Se_ad on free-standing puckered single-layer SnSe / HSE06 hybrid DFT (remark: one charge is never the lowest in HSE06 (negative U); such values missed their lab check) / trap level E_t − E_v (1−/0) 1.13 eV / trap depth E_c − E_t (1−/0) 0.47 eV / (0/-1) charge transition level relative to the vacuum level -3.64 eV / trap level E_t − E_v (2−/1−) 1.04 eV / trap depth E_c − E_t (2−/1−) 0.56 eV / (-1/-2) charge transition level relative to the vacuum level -3.73 eV
Co on W's site beside an adatom of H in free-standing monolayer 2H-WS2 / rev-vdW-DF2 (remark: such values missed their lab check) / trap level E_t − E_v (2−/1−) 2.32 eV / trap depth E_c − E_t (2−/1−) -0.45 eV / (-1/-2) charge transition level relative to the vacuum level -3.61 eV
InGaZnO4 (P2/m), interstitial F next to interstitial F, with its cations ordered, in its lowest form at each charge / HSE06 hybrid DFT (remark: not checked against measurements) / trap level E_t − E_v (2−/0) 1.99 eV / dε(0/-2)/dP, referenced to the VBM -14 meV/GPa / ∂(E_CBM − ε(0/-2))/∂P 37 meV/GPa
orthorhombic HfO₂ (Pca2₁, #29), Cu interstitial / DD-RSH-CAM (remark: a lower state may be missing; the carriers may be the host's own; less sure for a partly filled d or f shell; this method missed its lab check) / trap level E_t − E_v (1+/2+) 3.46 eV / trap depth E_c − E_t (1+/2+) 3.65 eV / trap level E_t − E_v (1−/1+) 5.57 eV / trap depth E_c − E_t (1−/1+) 1.53 eV